Simulation summary

monoclinic C13H12N2O2 (space group #4) by r2SCAN+rVV10 -> volume 9.0 Å³/atom
cubic Li6GeI8 (space group #225) by r2SCAN+rVV10 -> volume 28.4 Å³/atom
CaIn2Bi2 (space group I4/mmm) by r2SCAN+rVV10 -> volume 30.8 Å³/atom
trigonal LiSrLaTi3O9 (space group #156) by r2SCAN meta-GGA -> volume 11.8 Å³/atom